Computed values

crystal & space group & system & functional & average phonon linewidth-to-frequency ratio at room temperature from the Boltzmann transport equation with r2SCAN+U [%] & off-diagonal share of the phonon thermal conductivity at room temperature in an r2SCAN+U BTE calculation [%] \\
\hline
Cu3Mg(OH)6Cl2 & R-3m & temperature: 300, grain: 50 & Boltzmann equation in r2SCAN+U & 3.32 & 5.75 \\